Computed values

Compound; Symmetry; Functional; Elastic constant C44 [GPa]; Poisson's ratio (Hill average); Longitudinal speed of sound in a polycrystal [km/s]; Transverse speed of sound in a polycrystal [km/s]; Elastic Debye temperature [K]
GaIn3Mg2O8; R-3m; PET-OMAD-S (machine-learned potential); 54.48; 0.325; 6.204; 3.158; 457.1